Calculated properties

Formula & Symmetry & Case & Functional & Atomic volume [A^3/atom] \\
\hline
InBPAs & #156 & - & PET-OMAD-S (machine-learned potential) & 18 \\
ZrWS$_4$ & #7 & - & GFN1-xTB (tight binding) & 19 \\
Ga2In3AlN6 & Pmm2 & at 4 GPa & PBEsol & 11 \\
SiGe$_2$C & #160 & - & rev-vdW-DF2 & 16 \\
Ge$_3$Si$_2$ & #166 & (0001)-plane biaxial strain: +1.2% & r2SCAN & 22 \\
manganese disulphide & #205 & without spin polarization & PBEsol & 13 \\
WTe2 & Pmn21 & - & r²SCAN+D3(BJ) & 26 \\
NbSi$_4$C$_3$Ge$_2$ & #156 & - & SevenNet-l3i5 (machine-learned potential) & 14 \\